When W3As2O12 [P31m] is calculated with DFT-PBE, the formation enthalpy is -1.86 eV per atom.
When Na2HgSnS4 [P-1] is calculated with DFT-r2SCAN, the formation enthalpy is -0.77 eV per atom.
We ran r²SCAN+rVV10 on sodium peroxide [Immm] and found that its formation enthalpy is -1.22 eV per atom. Experimentally, Na2O2 (P-62m) has a formation enthalpy of -510.9 kJ/mol (298 K).
We ran DFT-PBE on Ni3Sb4O6F6 [I-43m] and found that its formation enthalpy is -1.52 eV per atom.
We ran DFT-r2SCAN on K2NaBiF6 [Fm-3m] and found that its formation enthalpy is -2.80 eV per atom.
We ran r²SCAN+rVV10 on C2H7N [P21/c] and found that its formation enthalpy is -0.21 eV per atom.
We ran r²SCAN+rVV10 on chalcopyrite-type silver iron sulfide and found that its formation enthalpy is -0.42 eV per atom.
When LiAlSi3O8 [P-4] is calculated with DFT-r2SCAN, the formation enthalpy is -2.98 eV per atom.
We ran r²SCAN+rVV10 on cesium hexachlororuthenate(IV) [I4/mmm] and found that its formation enthalpy is -1.62 eV per atom.
When YTi3(BO3)4 [R32] is calculated with DFT-r2SCAN, the formation enthalpy is -2.97 eV per atom.
When U2BiSb [R-3m] is calculated with r²SCAN+rVV10, the formation enthalpy is -0.51 eV per atom.
When Li3CoNbO5 [P1] is calculated with r²SCAN+U, the formation enthalpy is -2.38 eV per atom.
When Rb3CuC4 [P63/mmc] is calculated with DFT-r2SCAN, the formation enthalpy is 0.23 eV per atom.
We ran r²SCAN+U on Ba2VO4 [P21/c] and found that its formation enthalpy is -2.96 eV per atom.
When MgMnCoNi [F-43m] is calculated with DFT-r2SCAN, the formation enthalpy is -0.04 eV per atom.
We ran DFT-HSE06 on CuBe2AlSe4 [Pmn21] and found that its formation enthalpy is -0.85 eV per atom.